Within PET-MAD-S 1.6 (machine-learned potential), BeTiCTe (#24) (remark: doubtful: it relaxed to a cell whose proportions differ from the given one's by over 8%; without LO-TO splitting) is found to have a highest Γ-point phonon frequency of 800 cm^-1.

HgZnSeTe (#160) was studied in PBEsol (remark: without LO-TO splitting), where its highest Γ-point phonon frequency equals 174 cm^-1.